We ran DD-r2SCAN on the O_i defect in beta-gallium sesquioxide (M_tot = 0 μ_B at q = 0, M_tot = 1 μ_B at q = -1, metastable state at q = 0) (remark: a lower electronic state was found; one charge is never the lowest (negative U); the host also self-traps holes; such values missed their lab check) and found that its vertical emission energy for radiative capture of a hole by the defect in charge state -1 is 1.11 eV.